Simulation summary

| crystal | symmetry | functional | result |
|---|---|---|---|
| Ga4AlN4As | I-4m2 | r2SCAN | formation energy -0.58 eV/atom |
| LaSn3P4 | Pm-3m | PET-OMAD-S (machine-learned potential) | bulk modulus 69 GPa |